First-principles data

crystal; space group; case; theory; remark; result
RhNi2Mg3; P4/mmm; -; LDA; -; average volume per atom 13.5 A^3/atom
lanthanum yttrium oxide; C2/m; -; HISS; -; calculated bandgap energy 6.20 eV
Sn2Si2CGe3; Amm2; under 8 GPa pressure; MS-PBEl; -; density of states N(E) averaged over approximately E_F ± 0.2 eV 0.127 states/eV per atom
Zn2C; P-3m1; -; r2SCAN; -; "ρλ figure of merit for basal-plane transport 9.700 10⁻¹⁶ Ω m²; ρ_0 × λ (∥ c) 12.34 10⁻¹⁶ Ω m²"
TiSnSe4; C2/m; under biaxial strain of +2.4% in the (100) plane, other dimensions fixed; HSEsol+SOC; -; calculated bandgap energy 0.00 eV
Ir4P4Te3S; R3; +3% equibiaxial strain in (0001); MACE-MPA-0 (machine-learned potential); -; lowest Γ-point phonon frequency excluding acoustic modes (imaginary reported as negative) 93.52 cm-1
CaLaAuGa; F-43m; -; HSE06; -; "density of states N(E) averaged over approximately E_F ± 0.2 eV 0.510 states/eV per atom; average electron speed at the Fermi level 5.928 10⁵ m/s; modulus of rigidity (Hill average) 23.66 GPa; Hill Young's modulus E_H 62.05 GPa; second-order elastic constant C11 74.54 GPa; second-order elastic constant C12 44.94 GPa"
LuIn; P4/mmm; -; PBEsol; -; "density of states N(E) averaged over approximately E_F ± 0.4 eV 0.719 states/eV per atom; highest Γ-point phonon frequency of the simulation cell 150.8 cm-1"
Ag3PdNi; P2/m; -; HSE06; doubtful; E_f -0.02 eV atom⁻¹
Al3AsSb2; P3m1; -; r2SCAN; doubtful: two programs disagree under PBEsol; phonon thermal conductivity perpendicular to the c-axis at room temperature 41.25 W/(m·K)
oxygen; Cmcm; -; rVV10; -; calculated minimum direct energy gap 0.927 eV
MgMo2Pt3; P4/mmm; -; HSE06; -; E_f -0.47 eV atom⁻¹
B2 AuMg; -; +0.75% equibiaxial strain in (001); SOGGA; -; "density of states N(E) averaged over approximately E_F ± 0.2 eV 0.280 states/eV per atom; average electron speed at the Fermi level 13.39 10⁵ m/s; strain energy per atom 0.174 meV atom⁻¹; mean in-plane stress σ_∥ (positive = tensile) 0.292 GPa"
AlB2; P6/mmm; -; PBEsol; -; density of states N(E) averaged over approximately E_F ± 0.2 eV 0.124 states/eV per atom
Si3GeN4; Pm; -; PBEsol; -; E_f -0.71 eV atom⁻¹
In2AlNSb2; P3m1; -; PET-OMat-S (machine-learned potential); -; E_f 0.06 eV atom⁻¹